DFT results

rVV10 predicts that HfPt2Se3Te3 [P3m1] has an E<sub>form</sub> of -0.47 eV atom⁻¹.

DFT-LDA predicts that KGaGeBrCl<sub>5</sub> [P1, no. 1] (remark: doubtful: it relaxed to a cell whose proportions differ from the given one's by over 8%) has an E<sub>form</sub> of -1.35 eV atom⁻¹.

SCAN gives Hf5Ni3 [P4/mmm] (remark: doubtful: it includes the strain energy of another functional's geometry) an E<sub>form</sub> of -0.35 eV atom⁻¹.

GGA-PBEsol predicts that BaSrB2Se5 [P1] has an E<sub>form</sub> of -0.91 eV atom⁻¹.

HSE06 hybrid DFT gives HfVC [Pmn2<sub>1</sub>, no. 31] an E<sub>form</sub> of -0.56 eV atom⁻¹.

HSE06 hybrid DFT gives CsCdSb [P6<sub>3</sub>/mmc, no. 194] an E<sub>form</sub> of -0.48 eV atom⁻¹.

rVV10 predicts that YHI2 [P63/mmc] has an E<sub>form</sub> of -1.48 eV atom⁻¹.

PET-OMAD-S (machine-learned potential) predicts that ordered Mg<sub>0.25</sub>Zn<sub>0.75</sub>S<sub>0.5</sub>Se<sub>0.5</sub> [C2, no. 5] has an E<sub>form</sub> of -0.88 eV atom⁻¹.